Crystal	Symmetry	Case	Functional	Remark	Result
pristine Ir(111)	-	N atom (in C8H24N4Ta; bonded to 2 C and Ta; one of 2 alike) of the adsorbed product of the step Ta(NMe2)5 → Ta(NMe2)4* + NMe2*, coverage 0.98 per nm²	RPBE ΔSCF on r²SCAN+rVV10 geometries	not checked against measurements; the product may have lower forms; a charge-transfer final state, so the main line may lie higher	core-level N 1s binding-energy shift (relative to N bonded to 2 C and Ta in gaseous Ta(NMe2)5, a mean over 5 such atoms, after adding the adsorbate-free surface's work function) 0.45 eV
Si₀.₅Ge₀.₅(100), with OH on each dimer's Si and H on its Ge, on alternate sides of the row	-	band of the Ge-H stretch of GeH bonded to three Si (one mode per cell) at the reacting site before the step O-H* + HfCl4 → O-HfCl3* + HCl, 1.2 nm² cell	rev-vdW-DF2	not checked against measurements; one random arrangement of the alloy	IR intensity per cell with the field normal to the surface 29 km/mol
Si₂Cl₆ adsorbed on the PF₃-precovered (3.4 nm⁻²), Co/Si-terminated CoSi(100) surface	-	1.17 nm² cell	optB88-vdW//rev-vdW-DF2	the same calculation in rev-vdW-DF2 missed its lab check on clean surfaces; an adsorbed state may be short-lived	E_ads − E_ads(clean surface), positive if weaker 0.52 eV
In-Ga-Zn oxide (amorphous, 5:1:3 metal atomic ratio)	-	H atom (neighbours In at 1.84 Å (which has 4 O), In at 1.91 Å (5 O); nearest O at 2.52 and 2.77 Å) at an O vacancy with one H 2.4 Å away (charge 0; as H on metal; the missing O was bonded to 2 In, 1 Ga and 1 Zn; the metals nearest to the vacant site are In at 2.0 Å, In at 2.0 Å, In at 2.6 Å, In at 3.3 Å and Ga at 3.5 Å)	DFT (r2SCAN)	a learned potential made the glass; the structure isn't a minimum in HSE06; it may ionize in a larger cell; this form is never the stable one in HSE06	s-projected atomic spin population (PAW sphere) 0.008 electrons
a-InZnO (In:Zn = 1:5)	-	Zn atom (bonded to 4 O; to 5 O without the defect; 2.56 Å from the defect) at an O vacancy holding two H (charge 0; as two H on metals; the missing O was bonded to 4 Zn; nearest metals Zn at 1.7 Å, Zn at 2.0 Å, Zn at 2.1 Å, Zn at 2.6 Å and In at 3.1 Å)	HSE06 on r²SCAN geometries	such values missed their lab check; a learned potential made the glass	nuclear quadrupole coupling constant C_Q of ⁶⁷Zn -26.6 MHz
Si₀.₂₅Ge₀.₇₅(001)-2×1 (clean)	-	band of the rock of CH3 bonded to Si (mixed with the wag of SiH2 bonded to C and Si; 2 modes per cell) at the reacting site after the step SiH3CH3(g) → SiH2CH3* + H* (at the two atoms of one dimer (bare Si and bare Si)), 2.5 nm² cell	rev-vdW-DF2	the product may have lower forms	intensity-weighted centroid of the harmonic frequencies 837 cm⁻¹
bare GaAs(001)-β2(2×4)	-	neutral Te atom on As's site, 2.55 nm² cell	r²SCAN+rVV10	this method missed its lab check; the reference has a trapped carrier, so it depends on that one's depth	segregation energy from the seventh atomic layer to the top atomic layer, negative if favourable -0.90 eV; segregation energy from the seventh atomic layer to the third atomic layer (a fourfold site) (negative if favourable) -0.34 eV; segregation energy from the seventh atomic layer to the third atomic layer (a threefold site next to one anion) (negative if favourable) -0.75 eV; ΔE_seg(7→5), negative = favourable -0.24 eV
aqueous-phase H₂O₂ oxidation of the Si(SiH₃)(OH)₂-SiH₃ cluster model of Si at its Si-Si bond	-	1 further explicit water, etchant at 1 mol/L, multistep oxidation	ωB97M-V/C-PCM//B3LYP-D4	this method missed its lab check	Gibbs free energy barrier at 25 °C (largest rise from the reactants or any preceding minimum) 109.4 kJ mol⁻¹; log10 of the per-bond transition state theory rate in s⁻¹ at 25 °C in 1 M etchant -6.4
dissociation of adsorbed SiHCl₃ into adsorbed SiHCl₂ and Cl on F-covered, Si-terminated tetragonal MoSi₂(112) (14.5 F nm⁻²)	-	1.24 nm² cell	harmonic transition-state theory on RPBE//rev-vdW-DF2	the surface itself rearranges; the layer rearranges into a higher form than its reference, and a lower one may exist; an adsorbed state may be short-lived; the layer has a lower arrangement that the search missed; may include a further rebuilding of the surface	log10 of the site-normalized backward rate constant in s⁻¹ at unit coverages, 300 °C -9.6
reaction TiBr* + H* → Ti* + HBr* on Si/Ti-terminated C54-TiSi2(131) (axes a < b < c)	-	-	r²SCAN+rVV10//rev-vdW-DF2	this method puts whole depositions too far uphill	ΔE of reaction with adsorbates at infinite separation 2.39 eV
a-InZnO (In:Zn = 1:2)	-	O vacancy holding one H (charge 0; with one electron trapped on metals)	HSE06 on r²SCAN geometries	not checked against measurements; a learned potential made the glass; such forms are almost never the stable ones; most sites may ionize in a larger cell	standard deviation of the full EPR spectrum due to In, Ga and H hyperfine coupling, averaged over 9 sites 205.1 mT; rms width of the whole ESR spectrum from In, Ga and H hyperfine splittings (smallest of 9 sites) 4.9 mT; total In, Ga and H hyperfine broadening of the ESR signal (1σ), highest of 9 sites 594.8 mT; 1σ spread of ΔB_rms for the full ESR pattern from In, Ga and H hyperfine splittings (9 sites) 190.6 mT
atomic B on the ferromagnetically ordered Ni(100) surface	-	1.8 B atoms/nm², most stable site	r²SCAN+rVV10 on rescaled rev-vdW-DF2 geometries	the same calculation in rev-vdW-DF2 missed its lab check on pure metals	boron adsorption energy ΔE_ads referenced to BH₃(g) − 3/2 H₂(g) (negative values are exothermic) -1.74 eV
zincblende GaP	-	osmium at the gallium position (Os_Ga), net spin 0 μB at charge +1 and 1 μB at charge 0	HISS	such values missed their lab check	Franck–Condon shift d_FC in charge state +1, from the geometry of charge state 0 0.21 eV; Huang–Rhys factor for lattice relaxation after the charge-state change 0 → +1, evaluated in charge state +1 11; effective phonon energy ħΩ in charge state +1, along the +1/0 configuration coordinate 19 meV; Franck–Condon shift d_FC in charge state 0, from the geometry of charge state +1 0.22 eV; Huang–Rhys factor for lattice relaxation after the charge-state change +1 → 0, evaluated in charge state 0 10; effective phonon energy ħΩ in charge state 0, along the +1/0 configuration coordinate 19 meV
H loss from adsorbed Si₃H₈ to give SiH₃SiHSiH₃* and H* on the Ni/Si termination of NiSi(111) after preadsorption of 6.9 Cl atoms nm⁻²	-	1.16 nm² cell	optB88-vdW//rev-vdW-DF2	the same calculation in rev-vdW-DF2 missed its lab check on clean surfaces' barriers; the layer rearranges into a higher form than its reference, and a lower one may exist; no saddle was found on the path	proposed-path E_max relative to infinitely separated product adsorbates 0.97 eV
H₂O* → OH* + H* on Ru(0001) precovered with 1.3 dmbd nm⁻²	-	1.59 nm² cell, dmbd: 2,3-dimethylbutadiene	r²SCAN+rVV10//rev-vdW-DF2	the same calculation in rev-vdW-DF2 missed its lab check on clean surfaces' barriers; any barrier to entering the layer is left out	transition-state energy relative to the gas-phase reactant 0.05 eV
MoN	Pnma, orthorhombic	sulfur interstitial (Sᵢ), another low site, S takes a site of N and pushes that atom out, S next to 6 Mo and 7 N, host N displaced off the lattice sites, 0.08 Å from the nearest ideal N site	r²SCAN+rVV10 on rescaled r²SCAN geometries	not checked against measurements; the small cell strains the interstitial, raising its energy	E − E_ref (no ZPE, ref. = most stable site in r2SCAN, with S adjacent to 6 Mo + 7 N and host N moved off-lattice) 0.11 eV